DFT results

| formula | symmetry | system | theory | result |
|---|---|---|---|---|
| Ba2Pt4InSn | P-3m1 | neutral Sn-on-Pt antisite (next to 3 Pt and 3 Sn), 32-atom cell | r2SCAN meta-GGA | mean outward shift of the defect site's first shell of neighbours -0.021 Å; largest shift of a host atom 0.276 Å |
| LaPt3PdB | P-31m | neutral Pt-on-B antisite, 36-atom cell | DFT (PBEsol) | density of states within about 0.4 eV of the Fermi level 0.411 states/eV per atom |